fcc copper by DFT-PBEsol => D_calc 9.306 g/cm^3, avg. NN distance rNN 2.522 angstrom, unit cell dimension a 3.566 angstrom, Cu–neighbour distance averaged over the 12 closest atoms 2.522 angstrom [lab value: density 8.96 g/cm³ (cubic, 298 K), a = 3.61 Å (cubic)]
Mn2S2TeSe (P2/m), 2 + 2 superlattice by rev-vdW-DF2 => D_calc 5.301 g/cm^3, avg. NN distance rNN 2.398 angstrom, unit cell dimension a 5.968 angstrom, length of lattice vector b 3.383 angstrom, length of lattice vector c 11.82 angstrom, β (conventional cell) 91.97 °